tetragonal V$_2$CrMo$_2$ (space group I4mm) by RPA@r2SCAN → energy of mixing from V2Cr3 and V2Mo3 in the I4/mmm structure 18.61 meV/atom